Compound	Space group	System	Theory	Remark	Result
SiS2 (silicon(IV) sulfide)	C2, No. 5	point defect Ge(Si) (site 1 of 2), 1 out of 16	HSE06	-	calculated largest energy gap near the Fermi level 3.381 eV; calculated HOMO-LUMO energy gap ΔEHL 3.381 eV
barium rhodium antimonide BaRh2Sb	R-3m, No. 166	(10-10) slab, 7.8 Å thick film	PBEsol	doubtful: the average over energy may be far from the value at the Fermi level itself, and can even change the other way	density of states N(E) averaged over approximately EF ± 0.2 eV 0.570 states/eV per atom
magnesium mercury sulfide MgHg2S3	Cmc2_1, No. 36	-	PBEsol	-	average electron effective mass 0.11 m_e
CdAt2	R-3m, No. 166	ultrathin sheet, layer number N = 1	r²SCAN+D3(BJ)	-	formation energy per atom -0.72 eV/atom